First-principles data

crystal & symmetry & system & functional & remark & result & measured \\
\hline
ClLaTe & P4/nmm & uniaxial [110] strain of -2.4% & PET-OMat-S (machine-learned potential) & without LO-TO splitting & highest-frequency Γ mode without LO–TO splitting 247 cm-1 & - \\
Mo2Se3Te & P3m1 & -2% biaxial strain in the (0001) plane & PBE+D3(BJ) & - & out-of-plane strain ε$_{⊥}$ for the (0001) orientation 0.866 % & - \\
CHfN$_{3}$Ti$_{3}$ & R3m & biaxially strained by +2% in the (0001) plane & optB88-vdW & - & calculated energy gap 0.00 eV & - \\
Cu$_{2}$GaAlO$_{4}$ (copper gallium aluminum oxide) & P-3m1 & - & PBE & - & volume per atom 10.8 Å^3/atom & - \\
As$_{3}$B$_{4}$In$_{4}$P$_{5}$ & Pmm2 & - & PET-MAD-S 1.6 (machine-learned potential) & - & formation energy per atom 0.01 eV per atom & - \\
TlBiS2 & R-3m & at 2 GPa & PBE0@PBE & - & calculated E$_{g}$^dir 1.197 eV & TlBiS2 (R-3m) at ambient pressure: band gap = 0.4 eV \\
GeSi & R3m & - & PBEsol & - & a 3.922 Å; unit-cell edge length c 38.38 Å; density ρ 3.925 g/cc; mean nearest-neighbor separation 2.388 Å; minimum first-shell distance around Ge 2.399 Å; largest Ge–ligand distance in the first coordination shell 2.452 Å & - \\
Cs$_{2}$InYBr$_{6}$ (cesium indium yttrium bromide) & Fm-3m & - & PBEsol & - & calculated energy gap 2.61 eV & - \\